formula & symmetry & system & method & remark & result \\
\hline
reaction 6 Pt(CH2CHCH2)2(g) + 5 SiH3N(CH3)2(g) → Pt6Si5(s) + 12 CH3CHCH2(g) + 4 HN(CH3)2(g) + CH3NCH2(g) & - & - & r²SCAN+rVV10//rev-vdW-DF2 & this method missed its lab check, putting depositions too far uphill & reaction energy (electronic) -18.18 eV; Gibbs free energy of reaction at 200 °C and 1 bar partial pressure of each gas -22.26 eV; Gibbs free energy of reaction at 300 °C and 1 bar partial pressure of each gas -23.29 eV; Gibbs free energy of reaction at 400 °C and 1 bar partial pressure of each gas -24.29 eV \\
gas-phase reaction Al(N(CH3)2)2(dmap) → Al(CH3N(CH3)CH2CH(CH2)O)(N(CH3)2) + HN(CH3)2 & - & dmap: 1-dimethylamino-2-propoxide & transition-state theory on PBE0-D3(BJ) with Lindemann falloff & the same calculation in ωB97M-V missed its lab check on main-group rates & log10 of the first-order rate constant in s⁻¹ at 300 °C under 100 Pa of N2 -6.7 \\
AlSb (aluminum antimonide) & F-43m & intrinsic-type stacking fault on the (111) plane, hole concentration 10×10²⁰ cm⁻³ & HSE06 on r²SCAN geometries & not checked against measurements; the cell has little or no gap & fault energy per unit area 23.0 mJ/m² \\
gas-phase reaction AlCl2F → AlCl2 + F & - & - & a collision-limit estimate on r²SCAN-D4//PBE0-D3(BJ) with Lindemann falloff & not checked against measurements & log10 of the upper-bound rate coefficient in s⁻¹ (300 °C, 100 Pa N2 buffer gas) -42.5 \\
the reaction AlHF2* → AlF2* + H* on W(110) & - & - & optB88-vdW//rev-vdW-DF2 & this method puts whole depositions too far uphill & surface reaction energy ΔE, each adsorbate in its own cell -0.02 eV \\
isolated slab with 6 metal-atom layers built from bulk P21/c ZrO2 in the (-111) orientation & - & bare, doped with 1 Al for Zr and 1 interstitial H per 44 Å² cell, dopants in the middle layers & r²SCAN+rVV10 & not checked against measurements & mean Al ECoN 5.7; average length of the bonds formed by aluminum 1.944 Å; mean net atomic charge of Al from Bader analysis 2.52 e; shortest aluminum–hydrogen distance 2.24 Å; avg. bond-vector change (far from dopants) 0.05 Å \\
amorphous InGaZnO4 & - & O atom (bonded to 2 Ga and 1 Zn; 3.92 Å from the defect) at interstitial H (charge +1; as a hydroxyl; nearest metals Ga at 2.3 Å, Zn at 2.5 Å, Zn at 2.5 Å, In at 2.6 Å and Zn at 2.7 Å) & r²SCAN & not checked against measurements; a learned potential made the glass; without the cell's charged background, about 0.2 eV higher per unit of positive charge; with the core hole its sign may differ & initial-state O 1s core-level shift (CLS) from the mean O binding energy in the defect-free film 0.11 eV; O 1s BE shift (initial state only, same atom, defective minus pristine) 0.16 eV \\
ZrTi2Ni9 & R-3m & relaxed using the r2SCAN functional & r²SCAN & - & ballistic conductance per unit area across the (0001) plane 0.213 ×10¹⁵ S/m²; ballistic conductance per unit area across the (10-10) plane 0.132 ×10¹⁵ S/m²; ballistic conductance per unit area across the (11-20) plane 0.129 ×10¹⁵ S/m²; ballistic conductance per unit area across the (10-11) plane 0.139 ×10¹⁵ S/m² \\
Zn2SnO4 (zinc orthostannate) & P4122 & substitutional hydrogen impurity at the oxygen site, 8d site, nearest neighbors 3 Zn + 1 Sn, mean bond length 2.04 Å, Δμ = 0 relative to the pure elements & r²SCAN with HSE06 band edges & not checked against measurements & E_form (EF at midgap) 2.62 eV; defect charge state q (EF at midgap) 1 e \\
magnesium aluminum oxide spinel & - & substitutional arsenic impurity at the magnesium site, each chemical potential set to the energy per atom of the pure element & rev-vdW-DF2 with HSE06 band edges & not checked against measurements & E_form (EF at midgap) 6.11 eV; defect charge state q (EF at midgap) 1 e \\
amorphous In-Zn mixed oxide with a molar In-to-Zn ratio of 1:1 & - & O atom (bonded to 1 In and 3 Zn; 2.73 Å from the defect) at an O vacancy (charge +2; the missing O was bonded to 1 In and 3 Zn; nearest metals Zn at 1.9 Å, In at 2.1 Å, Zn at 2.2 Å, Zn at 3.1 Å and Zn at 3.2 Å) & HSE06 on r²SCAN geometries & such values missed their lab check; a learned potential made the glass & C_Q(¹⁷O) 2.85 MHz \\
Gd-doped polar orthorhombic HfO2 (Pca2₁) with Gd on 6.25% of cation sites and charge-compensating vacancies on 1.56% of O sites & - & (001) film, -2% biaxial strain, Hf30Gd2O63 SQS cell, single domain, axis 1 = long axis, axis 3 ∥ P (fluorite reference) & LDA & not checked against measurements & elastic constant C11 456 GPa; elastic constant C22 400 GPa; elastic constant C33 421 GPa; elastic constant C23 152 GPa; elastic constant C13 157 GPa; elastic constant C12 208 GPa \\
ZnO & P63mc & wurtzite structure, in shear on (11-20) along [0001], other stresses relaxed & r²SCAN & past the first instability in r2SCAN; on a coarse k-mesh that may miss the band edges & band gap at the r2SCAN maximum stress 0.99 eV \\
regular O atom near the interface of amorphous Al2O3 on β-Ga2O3(-201) & - & 5.0 Å into the amorphous Al2O3 from interface 1, total charge +1, reaction: O-H → H on another O, sought towards the channel's middle & r²SCAN + transition-state theory with a kT/h prefactor & one path at one site in one model; not checked against measurements & log10 of the forward rate constant (s⁻¹) from the ZPE-corrected barrier at 125 °C 1.7; log10 of the forward rate constant (s⁻¹) from the ZPE-corrected barrier at 400 °C 6.5 \\
GaN:Gd (33.3 cat%), layered hexagonal structure with the layers fixed flat & - & fully relaxed Ga32Gd16N48 supercell, one special quasi-random structure & r²SCAN+rVV10 & - & volume/cation 26.77 Å³; c/a ratio 1.381 \\
amorphous WO3 with 4.1 OH per nm² (a model of tungsten's native oxide) & - & MoOF4 adsorbed, 1.46 nm² cell, gas at 10 Pa & transition-state theory on r²SCAN+rVV10 & not checked against measurements; one patch of a glass that a learned potential made & log10 θeq of the intact molecule at 250 °C, neglecting reactions -4.0 \\
a-InGaZnO (In:Ga:Zn = 3:1:2) & - & H atom (of a hydroxyl; nearest O at 0.974 and 2.76 Å; its O has Ga at 1.94 Å (which has 4 O), Zn at 2.25 Å (4 O), In at 2.27 Å (5 O)) at interstitial H (charge -1; as a hydroxyl; nearest metals Ga at 2.5 Å, In at 2.8 Å, Zn at 2.8 Å, Zn at 3.2 Å and Ga at 3.3 Å) & LAK on r²SCAN geometries & such values missed their lab check, which had only other elements; a learned potential made the glass; it may ionize in a larger cell; metals trap two of the electrons, and in HSE06 such forms are almost never as stable as charge +1 & ²H quadrupolar coupling constant (C_Q) 0.279 MHz; electric field gradient asymmetry parameter 0.04 \\
adsorbed MoF3 on Mo(110) & - & - & detailed balance with unit sticking on RPBE//rev-vdW-DF2 & the same calculation in rev-vdW-DF2 missed its lab check on binding energies; some starts fell apart, so it may be short-lived & log₁₀ of the desorption rate coefficient in s⁻¹ at 200 °C -13.5; log₁₀ of the desorption rate coefficient in s⁻¹ at 300 °C -8.0; log₁₀ of the desorption rate coefficient in s⁻¹ at 400 °C -4.2 \\
gas-phase reaction W(vtms)(CO)5 → W(vtms)(CO)4 + CO & - & vtms: vinyltrimethylsilane & a collision-limit estimate on CCSD(T)//PBE0-D3(BJ) & not checked against measurements & common logarithm of an upper bound on the high-pressure-limit rate constant in s⁻¹ at 200 °C 3.9; common logarithm of an upper bound on the high-pressure-limit rate constant in s⁻¹ at 300 °C 6.3; common logarithm of an upper bound on the high-pressure-limit rate constant in s⁻¹ at 400 °C 8.0 \\
gaseous MoO2F2 & - & name: difluorodioxomolybdenum & CCSD(T)//ωB97X-D3(BJ) & not checked against measurements & vertical IE 12.62 eV; adiabatic ionisation potential (AIP) 12.25 eV; electron affinity at the fixed neutral geometry 0.91 eV; electron affinity (adiabatic) 2.02 eV; VDE (anion) 2.67 eV \\
amorphous Ga-Zn mixed oxide with a molar Ga-to-Zn ratio of 1:2 & - & H atom (neighbours Zn at 1.63 Å (which has 3 O), Zn at 1.69 Å (3 O); nearest O at 2.29 and 2.58 Å) at an O vacancy holding one H (charge -1; as H on metal; the missing O was bonded to 4 Zn; nearest metals Zn at 1.6 Å, Zn at 1.8 Å, Zn at 1.9 Å, Zn at 2.1 Å and Zn at 2.9 Å) & LAK on r²SCAN geometries & such values missed their lab check, which had only other elements; a learned potential made the glass; it may ionize in a larger cell; metals trap two of the electrons, and in HSE06 such forms are almost never as stable as charge +1 & ²H quadrupolar coupling constant (C_Q) -0.052 MHz; electric field gradient asymmetry parameter 0.78 \\
gas-phase reaction Hf(NH2)3(NMe2) → Hf(NH2)3 + NMe2 & - & - & r²SCAN-D4//PBE0-D3(BJ) & not checked against measurements; a structure keeps a stray imaginary mode & bond dissociation enthalpy at 298 K 359.4 kJ/mol \\
an isolated pair of neutral Cr and Zn atoms & - & lowest electronic state found, relative to the separate atoms & scalar-relativistic ωB97M-V & not checked against measurements & energy relative to the separated atoms at R = 1.2 Å 37.95 eV; energy relative to the separated atoms at R = 1.3 Å 25.56 eV; energy relative to the separated atoms at R = 1.4 Å 17.21 eV; energy relative to the separated atoms at R = 1.5 Å 11.61 eV; energy relative to the separated atoms at R = 1.6 Å 7.844 eV; energy relative to the separated atoms at R = 1.8 Å 3.473 eV \\
Pt2Al3 & P-3m1 & V_PtV_Al & r²SCAN & not checked against measurements; a lower path may exist; an unusually large prefactor, for which the harmonic approximation is untested & effective attempt frequency from the Vineyard formula, c direction 1800 THz \\